First-principles data

r²SCAN predicts that the (100) face of cubic perovskite SrCoO$_{3}$ (top layer CoO$_{2}$, then SrO and, on the other side, top layer SrO, then CoO$_{2}$) has an average surface formation energy of 1.03 J/m² and an azimuthally averaged mean surface stress (tensile > 0) of 1.7 N/m.
r²SCAN predicts that the (100) surface of HoAl3 in Pm-3m (ending in 2 Al over HoAl and, on the other side, ending in HoAl over 2 Al) has an average surface formation energy of 1.33 J/m² and an azimuthally averaged mean surface stress (tensile > 0) of 1.9 N/m.
r²SCAN gives the (001) face of tetrataenite (FeNi) (top layer Fe, then Ni and, on the other side, top layer Ni, then Fe) an average surface formation energy of 2.64 J/m² and an azimuthally averaged mean surface stress (tensile > 0) of 2.1 N/m.
r²SCAN gives the (211) surface plane of TbFe₄P₁₂ in Im3̄, no. 204 (terminated by P over FeP₂ (out of Fe₂P₂) and P and, on the other side, terminated by P over Fe (out of Fe₂P₂), P, P and P) an average surface formation energy of 1.86 J/m² and an azimuthally averaged mean surface stress (tensile > 0) of 0.1 N/m.
r2SCAN+rVV10 predicts that the (023) surface of GeNTe in C2/m (ending in N over half a plane of Te and N and, on the other side, ending in half a plane of Te over Ge) has an average surface formation energy of 0.19 J/m² and an azimuthally averaged mean surface stress (tensile > 0) of -0.3 N/m.
r²SCAN gives the (001) surface of SrCaGa2N2 in P4mm (ending in Ca over N and, on the other side, ending in Sr over N) an average surface formation energy of 0.77 J/m² and an azimuthally averaged mean surface stress (tensile > 0) of 2.3 N/m.
r²SCAN predicts that the (100) surface of Ca3Ni4In4 in I-43m (ending in 2 Ni over 2 In and, on the other side, ending in 3 Ca over 2 Ni) has an average surface formation energy of 1.19 J/m² and an azimuthally averaged mean surface stress (tensile > 0) of 0.2 N/m.
r²SCAN gives the (100) face of CuAgGa$_{4}$ in P4/mmm, #123 (top layer CuGa$_{2}$, then AgGa$_{2}$ and, on the other side, top layer AgGa$_{2}$, then CuGa$_{2}$) an average surface formation energy of 0.92 J/m² and an azimuthally averaged mean surface stress (tensile > 0) of 1.1 N/m.
r²SCAN gives the (10$\bar{1}$1) face of SnGe in P6$_{3}$mc, #186 (top layer Sn, then Ge) an average surface formation energy of 0.91 J/m² and an azimuthally averaged mean surface stress (tensile > 0) of 0.9 N/m.
r2SCAN+rVV10 predicts that the (0001) face of CrSn$_{3}$Se$_{6}$ in R3, #146 (top layer Sn, then 3 Se) has an average surface formation energy of 0.26 J/m² and an azimuthally averaged mean surface stress (tensile > 0) of 1.3 N/m.
r²SCAN predicts that the (001) face of Ti$_{3}$GeN in Cmcm, #63 (top layer TiGe, then Ti and, on the other side, top layer Ti, then N) has an average surface formation energy of 2.32 J/m² and an azimuthally averaged mean surface stress (tensile > 0) of 3.4 N/m.
r²SCAN predicts that the (201) face of Ca$_{3}$Bi$_{2}$O$_{7}$ in Cmc2$_{1}$, #36 (top layer a half layer of Bi, then Bi and 2 O and, on the other side, top layer a half layer of Bi, then Ca) has an average surface formation energy of 0.82 J/m² and an azimuthally averaged mean surface stress (tensile > 0) of 1.2 N/m.
r²SCAN predicts that the (001) face of Sr$_{2}$YTaO$_{6}$ in I4/m, #87 (top layer O, then 2 Sr and, on the other side, top layer YTaO$_{4}$, then O) has an average surface formation energy of 1.23 J/m², a filled surface-state level above E$_{v}$ of 0.70 eV, a depth of empty surface states below the conduction band minimum of 0.55 eV and an azimuthally averaged mean surface stress (tensile > 0) of 0.9 N/m.
r²SCAN predicts that the (10$\bar{1}$1) face of Hf$_{5}$Al$_{3}$N in P6$_{3}$/mcm, #193 (top layer HfAl, then HfAl and HfAl and, on the other side, top layer Hf, then N) has an average surface formation energy of 2.08 J/m² and an azimuthally averaged mean surface stress (tensile > 0) of 1.1 N/m.
r²SCAN gives the (100) face of Ir$_{3}$Si$_{4}$ in Pnma, #62 (top layer Si, then Si and 2 Ir and, on the other side, top layer Si, then Ir) an average surface formation energy of 1.95 J/m² and an azimuthally averaged mean surface stress (tensile > 0) of 0.3 N/m.
r²SCAN gives the (0001) face of CsPb(CO$_{3}$)F in P$\bar{6}$m2, #187 (top layer CsF, then PbCO$_{3}$ and, on the other side, top layer PbCO$_{3}$, then CsF) an average surface formation energy of 0.22 J/m², a filled surface-state level above E$_{v}$ of 0.64 eV and an azimuthally averaged mean surface stress (tensile > 0) of 0.7 N/m.